{"compound": "RuTi₅", "space_group": "Cmmm", "method": "PBEsol", "remark": "without LO-TO splitting", "highest-frequency Γ mode without LO–TO splitting [cm^-1]": 270}
{"compound": "Ir₂FeTa", "space_group": "I-4m2", "method": "r2SCAN", "remark": "not the ground state; without LO-TO splitting", "highest-frequency Γ mode without LO–TO splitting [cm^-1]": 235}
{"compound": "IrTa₇", "space_group": "Pm-3", "method": "PET-MAD-S 1.6 (machine-learned potential)", "remark": "without LO-TO splitting", "highest-frequency Γ mode without LO–TO splitting [cm^-1]": 226}
{"compound": "BaMgPd2Zn2", "space_group": "P-3m1", "method": "LDA", "remark": "without LO-TO splitting", "highest-frequency Γ mode without LO–TO splitting [cm^-1]": 262}
{"compound": "ordered AgGaSe₀.₅S₀.₅Te", "space_group": "C2", "system": "+1% (001) biaxial strain", "method": "PBE0+SOC", "remark": "without LO-TO splitting", "highest-frequency Γ mode without LO–TO splitting [cm^-1]": 320}
{"compound": "Nb2MoRu9", "space_group": "P-3m1", "method": "HSE06", "remark": "without LO-TO splitting", "highest-frequency Γ mode without LO–TO splitting [cm^-1]": 224}
{"compound": "PdCo₅", "space_group": "P-3m1", "system": "10 GPa", "method": "r2SCAN", "remark": "without LO-TO splitting", "highest-frequency Γ mode without LO–TO splitting [cm^-1]": 304}
{"compound": "B2 cobalt aluminide", "space_group": "Pm-3m", "system": "+2% (111) biaxial strain", "method": "EAM (force field)", "remark": "without LO-TO splitting", "highest-frequency Γ mode without LO–TO splitting [cm^-1]": 303}